Simulation summary

[r²SCAN+U] (10-11)-oriented Mg₂MnF₆ surface in P-31m, no. 162: ionization potential = 7.0 eV
[r²SCAN] (010)-oriented ZnMnSi₂O₆ surface in C2/c, no. 15: ionization potential = 5.3 eV
[r²SCAN] (130)-oriented SrLuCuSe₃ surface in Cmcm, no. 63: ionization potential = 4.3 eV
[r²SCAN+rVV10] (011)-oriented SrSbSe₃ surface in P2₁2₁2₁, no. 19: ionization potential = 5.4 eV
[r²SCAN+rVV10] CdGa2Cl8 in Pc, (010) surface: ionization potential = 8.2 eV
[r²SCAN] (21-34)-oriented Sc₃RhO₆ surface in R-3, no. 148: ionization potential = 4.5 eV
[r²SCAN] (02-3)-oriented Gd₈Al₇SiO₂₄ surface in P-1, no. 2: ionization potential = 3.4 eV
[r²SCAN] stronalsite (Na₂SrAl₄Si₄O₁₆), (100)-oriented surface: ionization potential = 6.8 eV
[r²SCAN+U+rVV10] NaSmCoWO6 in P21, (001) surface (remark: 4f levels left out): ionization potential = 4.8 eV
[r²SCAN] Ag4(SO4)Te in P213, (100) surface: ionization potential = 6.2 eV
[r²SCAN+U] (121)-oriented orthorhombic HoCrO₃ surface (remark: 4f levels left out): ionization potential = 5.4 eV
[r²SCAN] (001)-oriented Ba₃Sc₂O₆ surface in I4/mmm, no. 139: ionization potential = 4.0 eV
[r²SCAN+rVV10] (0001)-oriented InSnS₃ surface in P-31m, no. 162: ionization potential = 6.0 eV
[r²SCAN+rVV10] (010)-oriented Cs₂SnP₂ surface in Ibam, no. 72: ionization potential = 2.6 eV
[r²SCAN] (100)-oriented olivine-type Mg₂GeSe₄ surface: ionization potential = 6.4 eV
[r²SCAN+rVV10] niningerite (MgS), (100)-oriented surface: ionization potential = 5.7 eV